Simulation summary

O-vacancy defect in a-InGaZnO4 cooled at 3 K ps⁻¹, mean of the samples by r²SCAN + transition-state theory (remark: a learned potential made the glass; not checked against measurements) -> log10 D (cm²/s) at 100 °C, q = +2 -21.5, log10 D (cm²/s) at 200 °C, q = +2 -17.1, log10 D (cm²/s) at 300 °C, q = +2 -14.4, log10 D (cm²/s) at 400 °C, q = +2 -12.4